First-principles data

According to r2SCAN ΔSCF on r2SCAN+rVV10 geometries, a surface Ga atom (bonded to 3 O, and to O of the adsorbate; 0.1 Å below the adsorbate-free surface's top heavy atom) beside intact adsorbed EtOH on β-Ga2O3 (010) surface without adsorbates (coverage 0.73 × 10¹⁴ cm⁻²) (remark: its lab check passed, but had no case like this; the surface is metastable, as it has a lower form; its calibration, in a metal, may not carry over) has a Ga 2p3/2 BE (vs. E_vac of the adsorbate-free surface, one-point calibration to experiment) of 1122.95 eV.

According to DFT (r2SCAN), a complex of a N atom occupying an As lattice site and H at an interstitial site in GaAs (charge 0, C3v symmetry, local vibrational mode: the 3rd highest of 4, 2-fold degenerate) has a change in harmonic wavenumber upon deuteration at the defect's H site of -11.7 1/cm, a harmonic frequency ratio r = ω(H)/ω(D) for deuterium substitution of the defect's hydrogen of 1.027 and a harmonic ¹⁴N → ¹⁵N isotope shift for the defect N atom of -13.4 1/cm.

At the r2SCAN with HSE06 band edges level, Br on O's site in cubic Sc2O3 (Ia-3) (remark: the host's gap may be too narrow; this method missed its lab check) shows a (2+/+) double donor level above the valence band of 0.68 eV and a (2+/+) double donor level below the conduction band of 5.01 eV.

At the hybrid DFT (HSE06) level, a complex of a N atom occupying an O lattice site and a Sc atom occupying a Hf lattice site in monoclinic HfO2 (charge -1, spin 1/2, on the O site with 4 Hf at a mean 2.20 Å, about C1 symmetry, nucleus: O with 3 Hf at 2.04 to 2.16 Å, 2.78 Å from the atom with the most spin) (remark: this charge is never the stable one) shows a p-orbital spin population in the atom's PAW sphere of 0.027 electrons.

According to DFT (r2SCAN), ZrO2 (polar orthorhombic, No. 29) doped with Mg and Ta on 3.12% and 6.25% of the cation sites respectively (stress-free, one Zr29Ta2MgO64 SQS, homogeneous ferroelectric reversal, oxygen shifting across the cation planes via the Pbcm phase) (remark: not checked against measurements) has a polarization switching barrier of 140.7 meV per formula unit, an energy of the switched state relative to the initial state, with the dopant sites unchanged of -1.3 meV per formula unit and a spontaneous polarisation along c, taken as half the switched charge of 69.0 μC/cm2.

According to rev-vdW-DF2, the dissociation step *Zn(C2H5)2 → *Zn(C2H5) + *C2H5 on Cl/Ir(111) with 6.8 Cl atoms per nm² already on the surface (slab cell with a surface area of 1.03 nm²) (remark: the saddle is mainly another motion than the bond's breaking) has a TS Zn···C distance (bond cleavage) of 2.10 angstrom, a modulus of the imaginary harmonic frequency of the transition structure on a rigid slab of 8 1/cm, a net QTAIM charge on the adsorbate in the transition state of 0.47 e and a ZPE correction to the forward barrier of 0.00 eV.

According to RPBE//rev-vdW-DF2, the surface reaction AlH(CH3)2* + NiCl2* ⟶ AlH(CH3)2Cl* + NiCl* on the Al-terminated NiAl(100) slab has a ΔE‡ from the separately adsorbed reactants of 0.43 eV.

According to r2SCAN+rVV10, a surface Ti atom (bonded to 5 O and H, and to C of the adsorbate; 0.7 Å below the adsorbate-free surface's top heavy atom) beside intact adsorbed AlEt3 on bare TiO2 anatase (101) surface (coverage 0.86 × 10¹⁴ cm⁻²) (remark: at best metastable, as a reacted form is lower) has a minimum bond distance r_min(Ti–O) of 1.88 angstrom, a Ti-O bond length (max) of 1.98 angstrom, a d(Ti–H) of 2.20 angstrom and a surface–adsorbate Ti–C bond length of 2.46 angstrom.

At the LAK on r2SCAN geometries level, an O atom (bonded to 1 In and 3 Zn; 2.88 Å from the defect) at an O vacancy holding one H (charge +1; as H on metal; the missing O was bonded to 1 In and 3 Zn; nearest metals Zn at 1.8 Å, In at 2.1 Å, Zn at 2.5 Å, Zn at 2.6 Å and Zn at 2.9 Å) in amorphous In-Zn mixed oxide with a molar In-to-Zn ratio of 1:3 (remark: such values missed their lab check; a learned potential made the glass) shows a ¹⁷O QCC (C_Q) of 2.33 MHz.

According to transition-state theory on r2SCAN+rVV10, one H2 molecule in amorphous-phase GeSe2 (at the bottleneck of one simulation cell, centered 2.21 Å from the nearest atom of the unperturbed glass, shortest guest–host contact H···Se 2.72 Å) (remark: not checked against measurements; a learned potential made the glass; uncertain by an order of magnitude or more; a real film may be far more permeable) has a common logarithm of that cell's permeation coefficient in mol/(m s Pa) for a dilute gas at 25 °C of -19.0, a common logarithm of that cell's permeation coefficient in mol/(m s Pa) for a dilute gas at 200 °C of -16.5 and a common logarithm of that cell's permeation coefficient in mol/(m s Pa) for a dilute gas at 400 °C of -15.2.

At the optB86b-vdW on r2SCAN geometries level, Si at an interstitial site in IrO2 (P42/mnm, #136) (remark: not checked against measurements) shows a heat of solution of Si from bulk silicon of 0.92 eV.

At the DFT-PBEsol level, the band of the Si-O stretch of OH bonded to Si (mixed with the bend of OH bonded to Si; motion of the slab's own bonds; 6 modes per cell) at the reacting site before the step O-SiMe3* + Si2Cl6 → O-Si(SiCl3)Cl2* + SiMe3Cl (earlier: SiMe3(NMe2) binds at O-H and loses NMe2 as HNMe2; SiCl3 = trichlorosilyl) on α-cristobalite SiO2(101) with 4.9 single silanols per nm² (1.6 nm² cell) (remark: such values missed their lab check in r2SCAN+rVV10) shows an intensity-weighted band center in the harmonic approximation of 901 1/cm.

According to transition-state theory on PBEsol with r2SCAN+rVV10's prefactor, a single In adatom at a close-packed step of Cu(100) (remark: the same calculation in r2SCAN+rVV10 missed its lab check on barriers) has a hopping rate per path along the step edge, at its foot, at 25 °C of 1.7e+09 s⁻¹, a hopping rate per path along the step edge, at its foot, at 100 °C of 7e+09 s⁻¹, a hopping rate per path along the step edge, at its foot, at 250 °C of 3.4e+10 s⁻¹ and a hopping rate per path along the step edge, at its foot, at 400 °C of 8.3e+10 s⁻¹.

At the DFT (r2SCAN) level, N at an interstitial site in cubic diamond (C) (charge 0, C2v symmetry, atom: the defect's N, with 3 C as neighbours) shows an Einstein wavenumber ν̃_E in the stiffest direction with the remaining atoms held fixed of 1441 1/cm, a middle principal Einstein frequency of the atom with the rest of the lattice held fixed of 1165 1/cm and a single-atom vibrational frequency in the softest direction with all other atoms frozen of 469 1/cm.

At the ωB97M-V//ωB97X-D3(BJ) level, the gas-phase abstraction Ti(CH3)Cl3 + SiH3 → Ti(CH3)Cl2 + SiH3Cl shows a κ_Eck at 100 °C for the highest-lying TS of 1, a κ_Eck at 200 °C for the highest-lying TS of 1, a κ_Eck at 300 °C for the highest-lying TS of 1 and a κ_Eck at 400 °C for the highest-lying TS of 1.

According to RPBE//r2SCAN+rVV10, the removal of one surface atom as GeBr4(g) on partially Br-substituted Ge(110):H (one H per top Ge atom, 8.8 H nm⁻² exchanged for Br) (1.36 nm² slab cell) (remark: not checked against measurements; a rebuilt layer, which a real surface needn't reach; an upper bound) has a ΔE_removal at the most favorable site found, with any ligands drawn from the surface of 0.52 eV.

At the PBEsol on rescaled r2SCAN geometries level, a suspended 2.04 nm diameter [100]-oriented nanowire of WSi2 (I4/mmm, #139) (78 atoms per unit cell, composition W26Si52) (remark: functionals differ widely on its moments; its moments gain little, and may vanish with more k-points) shows a DOS at EF of 0.460 states/(eV atom).

According to rev-vdW-DF2 on r2SCAN+rVV10 geometries, one N2 molecule in amorphous LaAlO3 (at one cell's bottleneck, centred 1.44 Å from the nearest atom of the undisturbed glass, closest contact N to O 2.56 Å) (remark: not checked against measurements; a learned potential made the glass; bonds of the glass change; what the saddle joins is unconfirmed; the barrier is only a lower bound for its path; a lower path may be missing; the top is approximate, as no saddle converged) has an Ea for permeation (highest transition state on the easiest route through the glass vs. the free gas) of 2.67 eV.

According to DFT (r2SCAN), a Zn atom (bonded to 4 O; 3.52 Å from the defect) at an O vacancy (charge +2; the missing O was bonded to 2 Ga and 2 Zn; nearest metals Ga at 2.1 Å, Zn at 2.2 Å, Ga at 2.4 Å, Ga at 3.5 Å and Zn at 3.5 Å) in amorphous Ga-Zn mixed oxide with a molar Ga-to-Zn ratio of 2:1 (remark: such values missed their lab check; a learned potential made the glass; includes a lasting rearrangement of the glass) has a ⁶⁷Zn quadrupole coupling constant (C_Q) of 25.1 MHz and a η (EFG) of 0.70.

According to r2SCAN+rVV10, the reaction Si-CH3 + CH3OH → Si-OCH3 + CH4 of one molecule with one Si-CH3 bond in Si22C22O33H66 model of organosilicate glass (SiCOH) with a methyl-to-silicon ratio of 1 (scission of a representative 1.84 Å bond, with 3 O and 1 C around the attacked silicon and 3 H and 1 Si around the leaving carbon, whose other bonds lie 110°, 111° and 113° from it) (remark: barely checked against measurements; the glass is a bond-switching model; probably about 0.2 eV too low, to judge by coupled cluster on molecules) has a transition state energy ETS (referenced to the free gas and pristine glass) of 1.88 eV and an Ea (from the molecule's lowest state next to the bond) of 2.13 eV.

According to r2SCAN ΔSCF on r2SCAN+rVV10 geometries, an F atom (in F2N; bonded to N; one of 2 alike) of reacted NF3 (split into F2N (on Pd) and F (on Pd)) on clean Pd(111) surface (coverage 0.95 × 10¹⁴ cm⁻²) (remark: its lab check passed, but had no case like this; other products may be lower) has a F 1s binding energy (referenced to the Fermi level, calibrated to one measured line) of 684.79 eV.

At the RPBE//r2SCAN+rVV10 level, the etch step *AlF2 + HF(g) → *AlF2-F + H (on 1 O) (HF splitting its H-F bond) on a-Al2O3 (7.2 F/nm²) (one Al at the site, starting with bonds of 1.65 and 1.72 Å to F and of 1.79 and 1.82 Å to O, simulation cell of 1.11 nm²) (remark: not checked against measurements; a higher saddle may lie on the way; a lower path may exist; one patch of a glass that a learned potential made; one site of one small amorphous model; the surface is metastable, as it has a lower form) shows an activation energy from the adsorbed state of 1.07 eV, a TS energy relative to isolated reactants of 0.45 eV and a ΔE‡_rev of 0.96 eV.

At the PBEsol on r2SCAN geometries level, interstitial F (1.7 Å into the amorphous HfO2 from the electrode's outer plane; nearest its centre are F at 0.0 Å, Ti at 2.0 Å and Hf at 2.1 Å) in a stack of amorphous HfO2 between TiN(001) electrodes (remark: atoms' shifts narrowly missed their lab check; one small model of the interface; the stack has a lower, rebuilt form; includes a wider rearrangement of the stack; atoms move off their sites) shows an initial-state contribution to the defect-induced N 1s binding-energy shift of an atom 2.7 Å from the defect's center of -0.28 eV, an initial-state contribution to the defect-induced N 1s binding-energy shift of an atom 2.8 Å from the defect's center of -0.14 eV, an initial-state contribution to the defect-induced O 1s binding-energy shift of an atom 2.8 Å from the defect's center of -0.16 eV, an initial-state contribution to the defect-induced Ti 2p binding-energy shift of an atom 3.1 Å from the defect's center of 0.05 eV, an initial-state contribution to the defect-induced N 1s binding-energy shift of an atom 3.2 Å from the defect's center of 0.09 eV and an initial-state contribution to the defect-induced Ti 2p binding-energy shift of an atom 3.2 Å from the defect's center of 0.09 eV.

According to r2SCAN+rVV10 on r2SCAN geometries, Co_i in amorphous HfAl2O5 (defect charge 0, ensemble average over cells) (remark: not checked against measurements; a learned potential made the glass; charge or spin leaves the guest in some cells; an electronic state is unsure) has a barrier for 10 Å migration out of its deepest site of 2.39 eV.